Simulation summary

| compound | case | functional | remark | result |
|---|---|---|---|---|
| lone Cl adatom on the dehydroxylated, siloxane-reconstructed α-quartz SiO₂(0001) surface | - | transition-state theory on rev-vdW-DF2 | the same calculation in r2SCAN+rVV10 missed its lab check on barriers; the prefactor is assumed, and may be tenfold off | hopping rate per path in the easiest direction at 25 °C 1.7e+11 s⁻¹ |
| amorphous In-Ga-Zn oxide (In:Ga:Zn = 1:3:6) | O atom (bonded to 1 In, 2 Ga and 1 Zn; 2.85 Å from the defect) at an O vacancy holding two H (charge +2; as one H on metal and a hydroxyl; the missing O was bonded to 2 Ga and 1 Zn; nearest metals Ga at 1.8 Å, Ga at 1.9 Å, Zn at 2.6 Å, Zn at 3.2 Å and Ga at 3.4 Å) | LAK on r2SCAN geometries | such values missed their lab check; a learned potential made the glass | ¹⁷O quadrupole coupling constant (C_Q) -4.04 MHz |
| SiH3(NMe2) adsorbed on bare TaC(100) | coverage 0.78 per nm², intact | vdW-DF2 | - | shortest bond from adsorbate Si to surface C 1.84 Å |
| fluorinated monoclinic HfO2(001), with 7.6 bridging F per nm² | surface Hf atom (bonded to 4 O and 2 F, and to O of the adsorbate; 1.1 Å below the adsorbate-free surface's top heavy atom) beside intact adsorbed O3, coverage 0.95 per nm² | r2SCAN ΔSCF on r2SCAN+rVV10 geometries | its lab check passed, but had no case like this; one of several forms of this termination; the surface is metastable, as it has a lower form; less sure for a transition metal in a compound | ΔBE(Hf 4f7/2) vs. the substrate peak 0.16 eV; initial-state Hf 4f7/2 chemical shift referenced to the substrate signal -0.11 eV; final-state component of the Hf 4f7/2 CLS (referenced to the substrate line) 0.27 eV |
| freestanding anatase (I41/amd) TiO₂ (101) slab with 6 cation layers | 2×1 in-plane supercell, bare slab, 2 N replacing O plus 1 O vacancy in a 39 Å² cell, dopants one cation layer below the surface | r2SCAN+rVV10 | not checked against measurements | mean change on doping in the bond vectors of cation layer 1, counted from the face near the dopants 0.08 Å; mean change on doping in the bond vectors of cation layer 2, counted from the face near the dopants 0.52 Å; mean change on doping in the bond vectors of cation layer 3, counted from the face near the dopants 0.07 Å; mean change on doping in the bond vectors of cation layer 4, counted from the face near the dopants 0.02 Å; mean change on doping in the bond vectors of cation layer 5, counted from the face near the dopants 0.01 Å; mean change on doping in the bond vectors of cation layer 6, counted from the face near the dopants 0.01 Å |
| gallium zinc oxide (amorphous, 5 Ga per 1 Zn) | O atom (bonded to 3 Ga at 1.82 to 1.90 Å), defect-free, melt-quenched sample 6 | LAK on r2SCAN geometries | such values missed their lab check; a learned potential made the glass | ¹⁷O quadrupole coupling constant (C_Q) 4.68 MHz |
| amorphous Ga-Zn oxide (Ga:Zn = 1:1) | O atom (bonded to 1 Ga and 3 Zn; 3.01 Å from the defect) at an O vacancy (charge +2; the missing O was bonded to 2 Ga and 2 Zn; nearest metals Ga at 1.8 Å, Ga at 2.0 Å, Zn at 2.1 Å, Zn at 2.6 Å and Zn at 3.4 Å) | r2SCAN | not checked against measurements; a learned potential made the glass; without the cell's charged background, about 0.2 eV higher per unit of positive charge; with the core hole its sign may differ | initial-state O 1s binding energy relative to the average for oxygen in the defect-free film 0.13 eV; initial-state O 1s core-level binding energy shift relative to the same atom in the defect-free structure 0.20 eV |
| gaseous RhCp(vtms) | name: (cyclopentadienyl)(vinyltrimethylsilane)rhodium | G0W0@ωB97X-D3(BJ)//ωB97X-D3(BJ) | not checked against measurements | binding energy of the occupied level numbered 7 from the HOMO, degenerate sets counted once 10.6 eV; binding energy of the occupied level numbered 8 from the HOMO, degenerate sets counted once 10.9 eV; binding energy of the occupied level numbered 9 from the HOMO, degenerate sets counted once 11.3 eV; binding energy of the occupied level numbered 10 from the HOMO, degenerate sets counted once 13.1 eV; binding energy of the occupied level numbered 11 from the HOMO, degenerate sets counted once 13.2 eV; binding energy of the occupied level numbered 12 from the HOMO, degenerate sets counted once 13.5 eV |